Calculated properties

crystal & space group & functional & B0 [GPa] \\
\hline
ZrCuSiP & P4/nmm, no. 129 & r2SCAN & 146 \\
Mn3FeSi4 & R3, no. 146 & r2SCAN & 190 \\
Zn2SiO4 & Pbca & r2SCAN & 121 \\